Simulation summary

MACE-MPA-0 (machine-learned potential) run on rhombohedral LaTi2BiO6 (space group No. 155), N_O (3-fold site), 1 in every 18 substituted finished: substitution energy E_sub = 1.7 eV
GGA-PBEsol run on monoclinic Ga3AlAs4 (space group No. 6), Si_Ga (site 1 of 3), 1 in every 12 substituted finished: substitution energy E_sub = 1.3 eV